Calculated properties

Within r2SCAN+rVV10, CaK2SnTe4 in I-42m, tetragonal is found to have a minimum Sn–Te interatomic distance of 2.78 Å, a minimum Ca–Te interatomic distance of 3.10 Å and a minimum K–Te interatomic distance of 3.54 Å.

Sn4SiTe6 in Cc was studied in r2SCAN+rVV10, where its average partial charge on tin by Bader partitioning equals 0.67 e, its average partial charge on silicon by Bader partitioning equals 0.89 e and its average partial charge on tellurium by Bader partitioning equals -0.60 e.

CaIn4Ir in Pmma, orthorhombic was studied in r2SCAN, where its interband contribution to ε_2 at 3 eV equals 14 and its interband contribution to ε_2 at 5 eV equals 7.1.

AsAuSi in R3m, rhombohedral was studied in r2SCAN, where its in-plane (ab) hole effective mass equals 1.2 m_e and its hole effective mass along [001] equals 0.095 m_e.

Within r2SCAN, Ca2Rh3P3 in Pmmn is found to have a ħω_p (intraband, unscreened) of 2.96 eV, a lowest principal unscreened plasma frequency of 2.71 eV, an energy of the lowest plasmon mode of 16.68 eV, a solar-weighted absorptance of an optically thick sample of 48 %, a luminous transmittance T_lum for a 10 nm thin film of 30 % and a spectral width of the hyperbolic regime of 0.00 eV.

Within r2SCAN, P4Sc8Se3 in C2/m, monoclinic is found to have a ħω_p (intraband, unscreened) of 2.87 eV, a lowest principal unscreened plasma frequency of 2.62 eV, an energy of the lowest plasmon mode of 17.89 eV, a solar-weighted absorptance of an optically thick sample of 57 %, a luminous transmittance T_lum for a 10 nm thin film of 53 % and a spectral width of the hyperbolic regime of 0.00 eV.

Within r2SCAN, Pd3In2Se2 in R-3m is found to have a bulk elastic modulus of 75 GPa.

Within r2SCAN, AsCuZr2 in Amm2, orthorhombic is found to have a ratio of absorption cross-section to particle volume for a small sphere suspended in water at wavelengths of 400 to 700 nm of 13 μm²/μm³ and a ratio of absorption cross-section to particle volume for a small sphere suspended in water at wavelengths of 700 to 1350 nm of 6.6 μm²/μm³.

In3Y5 in I4/mcm, tetragonal was studied in r2SCAN, where its cell volume per atom equals 28.6 A^3/atom.

Within r2SCAN+rVV10, GeHfS3 in Pnma, orthorhombic is found to have a ΔE_f of -1.20 eV per atom.

Within r2SCAN, Al2Cu4Sr in I4/mcm, tetragonal is found to have an electric field gradient V_zz at Sr of 11.7 ×10²¹ V/m², an asymmetry parameter η of the Sr EFG tensor of 0.00, an unsigned quadrupole coupling constant (QCC) of Sr of 86.1 MHz, a highest zero-field quadrupole resonance frequency of the Sr nuclei of 14.3 MHz, an electric field gradient V_zz at Cu of -3.00 ×10²¹ V/m² and an asymmetry parameter η of the Cu EFG tensor of 0.27.

Within r2SCAN, Cd2Si2As3P in C2 is found to have a r²SCAN energy gap without spin-orbit interaction of 1.38 eV.

Within r2SCAN, AcOCl in P4/nmm is found to have a valence-band separation E_v1 − E_v2 of 0.00 eV.

Within r2SCAN, Pd2PtTi3 in P4/mmm, tetragonal is found to have a ΔE_f of -0.69 eV per atom.

Within r2SCAN, B6BaF2O24Si3Y6 in P3m1, trigonal is found to have a calculated change in the smallest direct energy gap per unit volumetric strain of -3.58 eV and a bulk modulus B of 147 GPa.

IrNaO8S2 in C2/m, monoclinic was studied in r2SCAN, where its calculated minimum vertical gap between the valence and conduction bands equals 2.26 eV and its calculated fundamental gap including spin–orbit effects equals 2.22 eV.

Co4Ni15V in P4/mmm, tetragonal was studied in r2SCAN, where its calculated bandgap equals 0.00 eV.

Within r2SCAN+rVV10, BCl6Y4 in Pbam, orthorhombic is found to have an average partial charge on yttrium by Bader partitioning of 1.83 e, an average partial charge on boron by Bader partitioning of -2.56 e and an average partial charge on chlorine by Bader partitioning of -0.80 e.

Within HSE06, Cs2NiAuBr6 in I4/mmm is found to have a calculated minimum vertical gap between the valence and conduction bands of 1.03 eV and a calculated fundamental gap including spin–orbit effects of 0.99 eV.

Within HSE06, GaTi2V2S8 in Imm2 is found to have a calculated bandgap of 0.88 eV.

La4RhSe3 in Cmmm, orthorhombic was studied in r2SCAN+rVV10, where its real part of the relative permittivity at 633 nm equals 4.3 and its absorptive part ε_2 of the complex permittivity for 633 nm light equals 6.4.

InPd6Y in P4/mmm, tetragonal was studied in r2SCAN (remark: metallic, and in good metals electrons carry most of the heat), where its B/G equals 3.19, its longitudinal sound velocity equals 4.45 km s⁻¹, its transverse speed of sound equals 2.09 km s⁻¹, its average sound velocity equals 2.36 km s⁻¹, its Debye temperature equals 275 K and its κ_min equals 0.74 W/mK.

C9H9BN6O3 in P63/m, hexagonal was studied in r2SCAN+rVV10, where its E above hull equals 195 meV atom⁻¹, its cohesive energy (E_coh) equals 5.14 eV per atom and its theoretical density equals 1.62 g/cm3.

Within r2SCAN, sodalite-type Al6Cd4O12Te is found to have a modulus of elasticity in shear of 33.8 GPa, a Young's modulus of 91.6 GPa, a Poisson's ratio ν of 0.36, a theoretical density of 4.27 g/cm3, a bulk modulus B of 107 GPa and an elastic anisotropy (universal index) of 0.31.